First-principles data

According to r2SCAN+U, Ag2MgCoF6 [P2_1/c] has a stiffness matrix element C44 of 29.6 GPa, a stiffness matrix element C55 of 29.0 GPa, a stiffness matrix element C66 of 24.9 GPa, a stiffness matrix element C15 of 0.2 GPa, a stiffness matrix element C25 of 1.6 GPa and a stiffness matrix element C35 of -0.8 GPa.

At the DFT-r2SCAN level, SrCuSn [P-6m2] shows a ρ × λ (worst axis) of 21.5 ×10⁻¹⁶ Ω m².